DFT results

| compound | space group | system | method | result |
|---|---|---|---|---|
| SiGe4C | P3m1, #156 | - | GFN1-xTB (tight binding) | lowest optical phonon at the zone centre (negative if imaginary) 47.78 cm⁻¹ |
| LaMo2Si2C | P4/mmm, #123 | - | PBEsol | lowest optical phonon at the zone centre (negative if imaginary) 128.3 cm⁻¹ |
| SnCd5S2Te4 | Cm, #8 | at the lattice parameters of SnGe5S2Te4 | r2SCAN | lowest optical phonon at the zone centre (negative if imaginary) 21.67 cm⁻¹ |
| LiKMoO4 | I-4, #82 | at the lattice parameters of LiAgMoO4 | PBEsol | lowest optical phonon at the zone centre (negative if imaginary) -50.29 cm⁻¹; mean electronic relative permittivity 2.760; long-wavelength refractive index (mean over directions) 1.661; birefringence (extraordinary less ordinary index) 0.017 |
| alpha-Mg2C3 | - | shear strain of +6.75% between the [001] and [010] directions | r2SCAN | lowest optical phonon at the zone centre (negative if imaginary) 113.1 cm⁻¹; mean electronic relative permittivity 5.186; long-wavelength refractive index (mean over directions) 2.277 |
| Pb2HgO2I2 | C2/m, #12 | - | r2SCAN+rVV10 | lowest optical phonon at the zone centre (negative if imaginary) 45.49 cm⁻¹ |
| PtPbBiO6 | P312, #149 | - | r2SCAN | lowest optical phonon at the zone centre (negative if imaginary) 71.55 cm⁻¹ |
| SrCa2Zn2Ga2 | R-3m, #166 | - | PET-OMat-S (machine-learned potential) | lowest optical phonon at the zone centre (negative if imaginary) 57.92 cm⁻¹ |
| Mg3N2 | P63/mmc | - | SevenNet-0 (machine-learned potential) | lowest optical phonon at the zone centre (negative if imaginary) 125.3 cm⁻¹ |
| GeSn2S2Se4 | P3m1 | on the lattice of NbSn2S2Se4 | rVV10 | lowest optical phonon at the zone centre (negative if imaginary) 20.27 cm⁻¹ |
| Hg3SSe2 | P3m1, #156 | under uniaxial strain of -2.4% in the [11-20] direction, other dimensions fixed | PET-MAD-S 1.6 (machine-learned potential) | lowest optical phonon at the zone centre (negative if imaginary) 14.97 cm⁻¹ |
| ZrZnSn2 | P4/mmm, #123 | at the lattice parameters of ZrZnAl2 | PET-OMat-S (machine-learned potential) | lowest optical phonon at the zone centre (negative if imaginary) 137.2 cm⁻¹ |